Calculated properties

Q: What does r2SCAN+rVV10 give for ZrTaS4 (P2/m)?
A: The ε′(633 nm) is 9.2 and the imaginary part of the dielectric function at 633 nm is 7.5.

Q: What does r2SCAN give for SmNi2P2 (I4/mmm, No. 139)?
A: The ε′(633 nm) is 1.8 and the imaginary part of the dielectric function at 633 nm is 15.

Q: What does r2SCAN give for SrIn (I4/mmm, No. 139)?
A: The ε′(633 nm) is -6.7 and the imaginary part of the dielectric function at 633 nm is 16.

Q: What does r2SCAN give for Y2MgRu (P4/mmm)?
A: The ε′(633 nm) is 1.2 and the imaginary part of the dielectric function at 633 nm is 20.

Task: estimate the r2SCAN result for La2Cu5Ga (Cmcm, No. 63).
Answer: ε′(633 nm) -8.3 and imaginary part of the dielectric function at 633 nm 14

Task: estimate the r2SCAN result for Y2Pd3PtGe4 (P-4m2, No. 115).
Answer: ε′(633 nm) -8.3 and imaginary part of the dielectric function at 633 nm 13

Q: What does r2SCAN give for La7Co2Zn2 (Cmmm, No. 65)?
A: The ε′(633 nm) is -3.1 and the imaginary part of the dielectric function at 633 nm is 23.

Task: estimate the r2SCAN result for LaGa2 (I41/amd).
Answer: ε′(633 nm) 6.5 and imaginary part of the dielectric function at 633 nm 18

Q: What does r2SCAN give for ScZrPd4Ga2 (P-6m2, No. 187)?
A: The ε′(633 nm) is 3.3 and the imaginary part of the dielectric function at 633 nm is 8.5.

Task: estimate the r2SCAN result for Sr2NiPtIn4 (Amm2, No. 38).
Answer: ε′(633 nm) -0.59 and imaginary part of the dielectric function at 633 nm 15

Q: What does r2SCAN give for LaMgIrGe2 (I-4m2, No. 119)?
A: The ε′(633 nm) is 3.2 and the imaginary part of the dielectric function at 633 nm is 18.

Task: estimate the r2SCAN result for Sc5SiS5 (C2/m, No. 12).
Answer: ε′(633 nm) 5.8 and imaginary part of the dielectric function at 633 nm 6.9